HSE06+D3(BJ) predicts that monoclinic ZnPS₃ in #12 has a computed Eg (direct) of 3.529 eV. r²SCAN-L predicts that monoclinic Ac₃H₃I₂ClBr₃ in #8 has a computed Eg (direct) of 4.310 eV. GGA-PBEsol gives tetragonal WNb₂Al in #123 a c13 of 150.9 GPa, a c33 of 251.7 GPa, a c44 of 92.18 GPa, a Drude plasma energy ħω_p averaged over directions of 4.027 eV, an ab-plane unscreened plasma frequency of 4.275 eV and a c-axis Drude plasma frequency of 3.477 eV. MACE-MPA-0 (machine-learned potential) gives monoclinic ordered Si₁.₅Ge₀.₅C₃ in #8 (remark: doubtful: it relaxed to a cell whose proportions differ from the given one's by over 8%) a bulk modulus B0 of 173 GPa. rSCAN gives Sc2TeSe in P-6m2 a volume per atom of 23.0 Å³ per atom. r²SCAN gives orthorhombic Rb₂PdOSe in #44 an E_f of -1.01 eV/atom. DD-r²SCANH+SOC gives tetragonal LiBiW₂O₈ in #82 a computed Eg (direct) of 4.738 eV. r²SCAN+D3(BJ) gives Tl2O2ClI in Pmm2 (+1.2% biaxial strain in the (001) plane) a longest O bond length in the first coordination shell of 2.386 Å and a lattice strain Δd/d0 of the (001) planes of -1.263 %.